First-principles data

| crystal | case | functional | remark | spin-up specific resistance [fΩ m²] | spin-down RA product [fΩ m²] |
|---|---|---|---|---|---|
| Co at the Σ3 (111)[1-10] symmetric tilt grain boundary (coherent twin) in fcc Ir | substituting for Ir, 1.3 solute atoms per nm² | r2SCAN + Landauer transport | this method missed its lab check on pure metals' clean boundaries; the functionals differ widely on the added resistance; what a magnetic solute adds depends strongly on the functional; may not be converged | 0.386 | 0.265 |